Calculations on a (001)-oriented surface of Zr3SnO8 (zirconium tin oxide) in P2 (on: cation) with r2SCAN yield an energy change upon NH3 adsorption on a metal or metalloid ion of -1.57 eV.
With r2SCAN+rVV10, we obtain for PHSF2 in P21/c a magnetic moment per atom of 0.0 μ_B/atom.
With PBEsol, we obtain for intermetallic ThGa2 in I41/amd a density ρ of 9.54 g/cm3, a decomposition energy (negative if stable) of -71 meV per atom and an electronic density of states at the Fermi level N(EF) of 0.13 per eV per atom.
With HSEsol, we obtain for Cu3In2GaSe6 (copper indium gallium selenide) in C2 a volume per atom of 23 Å³ per atom.
With RPA on RPBE's orbitals, for r2SCAN's lowest face, we obtain for LiBaLuS3 in C2/m a surface energy γ (RPA) of 0.58 J/m^2.
Calculations on Ca3TeO6 in P21/c with vdW-DF-cx yield a magnetic moment per atom of 0.0 μ_B/atom.
With HSE06, we obtain for Sc2Ge2O7 in P21/c a calculated electronic band gap of 5.7 eV.
Calculations on SbSe2 in C2/m with an optimally tuned hybrid (PBE-based, with a spin-orbit correction) yield an offset of the lowest direct gap above the band gap, calculated with the optimally tuned hybrid of 0.08 eV.